| formula | space group | case | method | remark | result |
|---|---|---|---|---|---|
| (110) sphalerite-type CdSe surface | - | 12.9 Å slab | PBE+D4 | doubtful: it includes the strain energy of another functional's geometry | surface energy 0.44 J/m² |
| (100) GeSiTi2 surface | C2/m | 6.5 Å slab | DFT-r2SCAN | - | density of states within about 0.2 eV of the Fermi level 0.585 states/eV per atom |